Calculated properties

SrNbNO2 in I4cm, +1% uniaxial strain along [110] | SevenNet-l3i5+D3(BJ) (machine-learned potential) | strain energy per atom: 0.895 meV atom⁻¹ | uniaxial tensile stress (negative in compression): 2.135 GPa
TiPd2Zn3 in No. 99 | LDA (VWN) | DOS within ~0.2 eV of E_F: 0.626 states/eV per atom | spin polarisation in the vicinity of the Fermi level: -5.35 % | maximum local spin moment: 0.324 Bohr magnetons
BaScAgTeSe2 in Cmc21 | PBEsol (remark: doubtful) | average electronic part of the relative permittivity: 9.787 | orientationally averaged refractive index in the long-wavelength limit: 3.128
Cs2PbF6 in P-3m1 | vdW-DF3-opt2 | average volume per atom: 20 Å^3/atom
CuAu3F8 in No. 12 | r2SCAN+D3(BJ) | avg. distance from Au to its 4 NNs: 2.097 Å | avg. distance from Cu to its 4 NNs: 1.892 Å
CuIn in No. 12 | PBEsol+D3(BJ) | formation energy from the elements: 0.1 eV/atom
TiRhAl2 in No. 123, on the lattice of TiAgAl2 | MS2 | DOS within ~0.2 eV of E_F: 0.626 states/eV per atom | avg. Fermi velocity v_F: 3.867 10⁵ m/s
BaLaAu2Zn2 in No. 164 | HSE06 | elastic tensor component C33: 60.05 GPa | elastic tensor component C44: 10.69 GPa | ν_VRH: 0.377 | longitudinal acoustic velocity (polycrystalline average): 2.837 km s⁻¹ | aggregate shear-wave velocity V_S: 1.259 km s⁻¹ | Θ_D (elastic): 142.4 K
RbSr2TaO5 in No. 71 | HSE06 | lowest zone-centre optic mode frequency (negative when imaginary): 73.31 cm-1
CaYSe2 in P4/mmm | PBEsol | average volume per atom: 24 Å^3/atom
MgHfN2 in No. 166 | SevenNet-l3i5 (machine-learned potential) (remark: without LO-TO splitting) | highest phonon wavenumber at q = 0 (without LO–TO splitting): 637 cm-1
Zr2GeN in No. 194 | PBEsol | DOS within ~0.2 eV of E_F: 0.404 states/eV per atom | G_Hill: 84.54 GPa | E_VRH: 217.3 GPa | elastic tensor component C11: 247.8 GPa | elastic tensor component C12: 104.8 GPa | elastic tensor component C13: 137.8 GPa